{"formula": "hexagonal AuY3Mg3Si2", "sg": "P-62m, no. 189", "xc": "PET-MAD-S 1.6 (machine-learned potential)", "remark": "without LO-TO splitting", "ω_max(Γ) [cm⁻¹]": 304}
{"formula": "cubic GaGe", "sg": "F-43m, no. 216", "xc": "r2SCAN", "remark": "without LO-TO splitting", "ω_max(Γ) [cm⁻¹]": 198}
{"formula": "tetragonal Ga4Ag3PdBa2", "sg": "P-4m2, no. 115", "xc": "PET-OMat-S (machine-learned potential)", "remark": "without LO-TO splitting", "ω_max(Γ) [cm⁻¹]": 176}
{"formula": "tetragonal Ag4CuPd5", "sg": "P4/mmm, no. 123", "xc": "PET-OMat-S (machine-learned potential)", "remark": "without LO-TO splitting", "ω_max(Γ) [cm⁻¹]": 214}
{"formula": "tetragonal In5AuS4Se4", "sg": "P-42m, no. 111", "xc": "SevenNet-0 (machine-learned potential)", "remark": "without LO-TO splitting", "ω_max(Γ) [cm⁻¹]": 266}
{"formula": "rhombohedral BiOsCa2O6", "sg": "R-3, no. 148", "xc": "MACE-MPA-0 (machine-learned potential)", "remark": "without LO-TO splitting", "ω_max(Γ) [cm⁻¹]": 638}
{"formula": "trigonal ZnHg5S4Te2", "sg": "P3m1, no. 156", "xc": "PBEsol", "remark": "without LO-TO splitting", "ω_max(Γ) [cm⁻¹]": 300}
{"formula": "orthorhombic Ni2Co3IrRu2", "sg": "Pmmm, no. 47", "xc": "PET-OMat-S (machine-learned potential)", "remark": "without LO-TO splitting", "ω_max(Γ) [cm⁻¹]": 245}
{"formula": "trigonal Ru2PtCoSi5", "sg": "P3m1, no. 156", "xc": "PET-OMat-S (machine-learned potential)", "remark": "without LO-TO splitting", "ω_max(Γ) [cm⁻¹]": 388}
{"formula": "orthorhombic NbGaF8", "sg": "Cmmm, no. 65", "xc": "PBEsol", "remark": "without LO-TO splitting", "ω_max(Γ) [cm⁻¹]": 738}
{"formula": "monoclinic ordered CrTa0.5Nb0.5C2", "sg": "P2/m, no. 10", "xc": "MACE-MPA-0 (machine-learned potential)", "remark": "without LO-TO splitting", "ω_max(Γ) [cm⁻¹]": 603}
{"formula": "tetragonal NbCo2Ge2", "sg": "I4/mmm, no. 139", "xc": "PET-OMat-S (machine-learned potential)", "remark": "without LO-TO splitting", "ω_max(Γ) [cm⁻¹]": 339}
{"formula": "rhombohedral BiCsCl6", "sg": "R-3m, no. 166", "xc": "PET-MAD-S 1.6 (machine-learned potential)", "remark": "without LO-TO splitting", "ω_max(Γ) [cm⁻¹]": 296}
{"formula": "hexagonal BiK3", "sg": "P63/mmc, no. 194", "case": "at p = 1 GPa", "xc": "r2SCAN", "remark": "without LO-TO splitting", "ω_max(Γ) [cm⁻¹]": 139}
{"formula": "TiPt2Al", "sg": "P4/mmm", "case": "-3% biaxial strain in the (001) plane, other dimensions held", "xc": "HSE06", "remark": "without LO-TO splitting", "ω_max(Γ) [cm⁻¹]": 402}
{"formula": "FeCu2Al4", "sg": "I4/mmm", "xc": "EAM (force field)", "remark": "without LO-TO splitting", "ω_max(Γ) [cm⁻¹]": 316}